Simulation summary

[ωB97M-V/SMD//B3LYP-D4] first transition state in the aqueous cleavage of the Si-As bond of SiH2(OH)-AsH2 (a cluster model of arsenic-doped silicon) by HF2⁻ with NH4⁺, 3 further explicit waters, etchant at 1 mol/L, its parts already together, associative path; at this point: Si-F forms and H transfer: Si–As(leaving group) Wiberg bond index = 0.85, IAO atomic charge at the Si centre = 1.03 e, IAO charge on the leaving As = -0.20 e, Wiberg bond index (WBI) for the incipient Si–F bond = 0.20